Simulation summary

Compound & Symmetry & Method & Result \\
\hline
Li3BN2 & P4_2/mnm & r2SCAN, averaged at 300 K & ⟨m_h*⟩ 1.49 m_0 \\
CdCl2-type CdBr2 & R-3m & r2SCAN+rVV10, averaged at 300 K & ⟨m_h*⟩ 1.357 m_0 \\
NbS2Cl2 & C2/m & r2SCAN+rVV10, averaged at 300 K & ⟨m_h*⟩ 2.36 m_0 \\
delafossite GaCuO2 & - & r2SCAN, averaged at 300 K & ⟨m_h*⟩ 2.097 m_0 \\
Ga4Mg3Se6S3 & P-3m1 & r2SCAN+rVV10, averaged at 300 K & ⟨m_h*⟩ 2.07 m_0 \\
BiLaS2I2 & Pmm2 & r2SCAN+D4, averaged at 300 K & ⟨m_h*⟩ 0.85 m_0 \\
Aurivillius-phase Ta2Bi2SrO9 & Cmc2_1 & r2SCAN, averaged at 300 K & ⟨m_h*⟩ 3.87 m_0 \\
NbTe4Br & C2/c & r2SCAN+D4, averaged at 300 K & ⟨m_h*⟩ 0.75 m_0 \\
Sn2CsI4Cl & I4/mcm & r2SCAN, averaged at 300 K & ⟨m_h*⟩ 1.95 m_0 \\
NaTlSe2 & I4/mcm & a calculation of effective masses (r2SCAN on HSE06+D3's structure, without spin-orbit coupling) & ⟨m_h*⟩ 1.02 m_0; electron effective mass for density of states calculations 0.87 m_0; electron effective mass in the lightest direction 0.17 m_0; maximum directional electron effective mass 0.86 m_0; energy of the next band above the CBM at the same k-point, relative to the CBM 1.38 eV; hole DOS mass 2.57 m_0 \\
Hg3Rb2Se4 & Cm & r2SCAN+rVV10, averaged at 300 K & ⟨m_h*⟩ 1.15 m_0 \\
Ca2SBr2 & R-3m & r2SCAN+rVV10, averaged at 300 K & ⟨m_h*⟩ 1.19 m_0 \\
ScKO2 & R-3m & a calculation of effective masses (r2SCAN on HSE06's structure, without spin-orbit coupling) & ⟨m_h*⟩ 1.65 m_0; electron effective mass for density of states calculations 1.86 m_0; electron effective mass in the lightest direction 0.81 m_0; maximum directional electron effective mass 0.88 m_0; energy of the next band above the CBM at the same k-point, relative to the CBM 2.17 eV; hole DOS mass 3.54 m_0 \\
Sc2CuRbSe4 & Cmcm & r2SCAN+rVV10, averaged at 300 K & ⟨m_h*⟩ 0.62 m_0 \\
Au2HgI4 & C222 & r2SCAN+rVV10, averaged at 300 K & ⟨m_h*⟩ 0.55 m_0 \\
InHg2Se3I & P1 & r2SCAN+rVV10, averaged at 300 K & ⟨m_h*⟩ 0.68 m_0 \\
Mg2CaSb2 & P-3m1 & r2SCAN+rVV10, averaged at 300 K & ⟨m_h*⟩ 0.33 m_0 \\
Li2SnTeO6 & R3 & a calculation of effective masses (r2SCAN on HSE06's structure, without spin-orbit coupling) & ⟨m_h*⟩ 4.10 m_0; electron effective mass for density of states calculations 0.48 m_0; electron effective mass in the lightest direction 0.40 m_0; maximum directional electron effective mass 0.55 m_0; energy of the next band above the CBM at the same k-point, relative to the CBM 4.89 eV; hole DOS mass 11.18 m_0 \\
Cu3Ga4AsSe6 & R3 & r2SCAN, averaged at 300 K & ⟨m_h*⟩ 0.77 m_0 \\
CdNaP & Pnma & r2SCAN, averaged at 300 K & ⟨m_h*⟩ 0.61 m_0 \\
Ga2CaGe2O8 & P-1 & r2SCAN, averaged at 300 K & ⟨m_h*⟩ 6.19 m_0 \\
γ-In2S3 & - & r2SCAN, averaged at 300 K & ⟨m_h*⟩ 0.89 m_0 \\
Zn4P2Se & P4_2/nmc & r2SCAN, averaged at 300 K & ⟨m_h*⟩ 0.61 m_0 \\
Sn4TlSbO12 & P2_12_12 & r2SCAN, averaged at 300 K & ⟨m_h*⟩ 6.75 m_0 \\